Computed values

With PBEsol, we obtain for tetragonal ZrHfNi2Ge4 (P4mm) a volume per atom of 15.6 A^3/atom.
With PBEsol, we obtain for tetragonal InGe2NbO8 (I-4m2) a ΔH_f of -1.93 eV atom⁻¹.
With LDA, we obtain for Na3ClBr2 (P-3m1) (at 0.5 GPa) a volume per atom of 22.5 A^3/atom.
With HISS, we obtain for tetragonal Mg3InN3 (P4/mmm) a calculated energy band gap of 0.00 eV.
Calculations on SrMgAg2Zn2 (P-3m1) with r2SCAN yield a density of states N(E) averaged over approximately E_F ± 0.2 eV of 0.402 states/eV per atom.
With PET-MAD-S 1.6 (machine-learned potential), we obtain for cubic ZnCd3O4 (P-43m) a ΔE_mix vs. F-43m ZnO and F-43m CdO of 8.731 meV atom⁻¹.
With PBEsol+D3, we obtain for BCl3 (P63/m) (at 2 GPa) a calculated smallest direct gap of 4.201 eV.
Calculations on InGa3As4 (I-42m) (at 6 GPa) with MS2 yield a calculated smallest direct gap of 0.981 eV. In experiments on In0.25Ga0.75As (alloy, F-43m), the band gap is 1.18 eV (film, strained on GaAs, optical measurement).
With r2SCAN, we obtain for tetragonal Hf6Ga2C (P4/mmm) a lowest ω_opt(Γ) (< 0 if imaginary) of 77.78 cm^-1.
Calculations on Sn2Ta3SbO12 (P1) with PBEsol yield an orientationally averaged electronic relative permittivity ε_r,∞ of 5.923 and a directionally averaged long-wavelength refractive index of 2.434.
Calculations on rhombohedral ScInS2 (R3m) with r2SCAN yield a CBM effective mass of 0.37 mₑ.
With r2SCAN, we obtain for Fr2CsK3Cl6 (C2/m) (on the lattice of Fr2CsK3Br6) a lowest ω_opt(Γ) (< 0 if imaginary) of 30.14 cm^-1, an orientationally averaged electronic relative permittivity ε_r,∞ of 2.201 and a directionally averaged long-wavelength refractive index of 1.484.
Calculations on monoclinic YInSi2O7 (C2) with PET-OMAD-S (machine-learned potential) yield a bulk elastic modulus of 144 GPa.
With PET-OMat-S (machine-learned potential), we obtain for CrC4 (P4/mnc) a Debye characteristic temperature from elastic data of 545.4 K.
Calculations on rhombohedral ScSbO3 (R3m) (in the InSbO3 lattice) with PBE0 yield a calculated energy band gap of 5.45 eV.
With PET-OMat-S (machine-learned potential), we obtain for Ti3Mo3N4 (P4mm) a polycrystalline shear modulus in the Voigt-Reuss-Hill approximation of 103.2 GPa, an E_Hill of 273.3 GPa, a second-order elastic constant C11 of 415.6 GPa, a second-order elastic constant C12 of 232.3 GPa, a second-order elastic constant C13 of 152.2 GPa and a second-order elastic constant C33 of 424.4 GPa.
Calculations on monoclinic Be2Si2Bi3Sb (C2) with HSE06 yield a CBM effective mass of 0.16 mₑ.
Calculations on Hf3S5Se (R3) with r2SCAN+D3(BJ) (remark: without LO-TO splitting) yield a maximum zone-center phonon frequency (no LO-TO splitting) of 327 cm^-1.
Calculations on hexagonal Mg4Rh2SnGe (P-6m2) with r2SCAN yield a ΔH_f of -0.47 eV atom⁻¹.
With LDA+U, we obtain for rhombohedral Mg2Zn3SSe4 (R3m) (+1.6% (10-10) biaxial strain, out-of-plane dimension fixed) a calculated smallest direct gap of 1.369 eV.
With MACE-MPA-0 (machine-learned potential), we obtain for tetragonal BaMgZnGa2 (I-4m2) (ε_[110] = -1%, uniaxial) a volume per atom of 24.4 A^3/atom.
With PBEsol, we obtain for beta-cristobalite silica (I-42d) (ε_[100] = +3%, uniaxial) a strain energy of 2.035 meV atom⁻¹ and a tension-positive uniaxial stress of 1.793 GPa.
Calculations on cubic MnRhCoSi (F-43m) with PBEsol yield a volume per atom of 11.9 A^3/atom.
With PBEsol, we obtain for rhombohedral Ga2Al3P3As2 (R3m) a volume per atom of 21.3 A^3/atom.